Crystal	Symmetry	Functional	Result
Y2Ni7Zn3	P2/m	DFT-r2SCAN	field gradient Vzz (Y) 8.64 ×10²¹ V/m²; field gradient's asymmetry (Y) 0.39
Ca2GaGeP	P21/m	r2SCAN+rVV10	field gradient Vzz (Ga) 14.2 ×10²¹ V/m²; field gradient's asymmetry (Ga) 0.18; quadrupole coupling size (Ga) 58.6 MHz; highest NQR line (Ga) 29.5 MHz; field gradient Vzz (Ge) -2.85 ×10²¹ V/m²; field gradient's asymmetry (Ge) 0.12
Y2ScZrP4	P2/m	DFT-r2SCAN	field gradient Vzz (Sc) 0.37 ×10²¹ V/m²; field gradient's asymmetry (Sc) 0.74; quadrupole coupling size (Sc) 1.98 MHz; highest NQR line (Sc) 0.400 MHz; field gradient Vzz (Zr) 1.06 ×10²¹ V/m²; field gradient's asymmetry (Zr) 0.46
K2LiPaO4	P2/m	DFT-r2SCAN	field gradient Vzz (Li) -0.184 ×10²¹ V/m²; field gradient's asymmetry (Li) 0.21; quadrupole coupling size (Li) 0.178 MHz; highest NQR line (Li) 0.090 MHz; field gradient Vzz (Pa) 54.1 ×10²¹ V/m²; field gradient's asymmetry (Pa) 0.46